Formula; Space group; System; Method; Result
CdZnS2; P63mc; -; PET-OMat-S (machine-learned potential); heat of formation -0.70 eV/atom
trigonal MgZn2O3; No. 156; +1% uniaxial strain along [0001]; PBE+U; average volume per atom 11.6 A^3/atom